{"formula": "PbSiC2(11-20) surface", "sg": "P3m1", "case": "5.1 Å film", "xc": "PW91", "ionization energy [eV]": 4.48}
{"formula": "Al3PAs2(11-20) surface", "sg": "P3m1", "case": "6.0 Å film", "xc": "r²SCAN+D3(BJ)", "ionization energy [eV]": 5.64}
{"formula": "α-quartz beryllium fluoride(0001) surface", "case": "8.8 Å film", "xc": "DFT (PBE)", "ionization energy [eV]": 9.63}
{"formula": "θ-alumina(100) surface", "case": "11.5 Å film", "xc": "PBEsol+D3(BJ)", "ionization energy [eV]": 7.06}
{"formula": "HgGeBrCl5", "case": "sheet", "xc": "PBE+D3", "remark": "doubtful", "ionization energy [eV]": 7.13}
{"formula": "M'-lutetium tantalate(010) surface", "sg": "P2/c", "case": "16.2 Å film", "xc": "DFT (PBEsol)", "ionization energy [eV]": 7.72}
{"formula": "rock salt silver chloride(001) surface", "sg": "Fm-3m", "case": "5.4 Å film", "xc": "HSE03", "ionization energy [eV]": 6.49, "measured": "AgCl (Fm-3m): ionisation energy 6 eV (photoemission threshold)"}
{"formula": "ilmenite magnesium titanate(0001) surface", "case": "18.7 Å film", "xc": "vdW-DF-cx", "ionization energy [eV]": 4.43}
{"formula": "BaSiN2", "sg": "Cmce", "case": "(001) surface, 7.6 Å film", "xc": "DFT (PBEsol)", "ionization energy [eV]": 3.19}
{"formula": "Sn2GeSe6", "sg": "C2/m", "case": "2D form, 1 layer", "xc": "r²SCAN+D3(BJ)", "ionization energy [eV]": 6.13}
{"formula": "PbZnSSe(10-10) surface", "sg": "P6_3mc", "case": "6.8 Å film", "xc": "DFT (PBE)", "ionization energy [eV]": 5.40}
{"formula": "B2NP(11-20) surface", "sg": "R3m", "case": "5.8 Å film", "xc": "DFT (PBEsol)", "ionization energy [eV]": 5.36}
{"formula": "3R-molybdenum diselenide", "sg": "R3m", "case": "2D form, 2 layers", "xc": "HSE06@PBE", "remark": "doubtful", "ionization energy [eV]": 5.25}
{"formula": "SnGeSe2", "sg": "Pmc2_1", "case": "2D form, 2 layers", "xc": "DFT (PBE)", "remark": "doubtful", "ionization energy [eV]": 4.73}
{"formula": "HfSnO4", "sg": "P21/c", "case": "(001) surface, 8.0 Å film", "xc": "PBE0@PBE", "ionization energy [eV]": 8.24}
{"formula": "CdHgZnTe3", "sg": "Cm", "case": "(010) surface, 9.2 Å film", "xc": "DFT (PBE)", "ionization energy [eV]": 5.16}